In4TeSeS2 in P3m1, neutral In vacancy (site 1 of 4), 32-atom cell, from the pure elements; vdW-DF-C09 (remark: doubtful: it includes the strain energy of another functional's geometry); formation energy: 1.25 eV
ordered In₀.₂Ga₀.₈N in I-4, neutral vacancy on the N sublattice (V_N) (next to 3 Ga and 1 In), 30-site supercell, all Δμ = 0 relative to the elemental phases; WC (remark: doubtful: it includes the strain energy of another functional's geometry); formation energy: 2.91 eV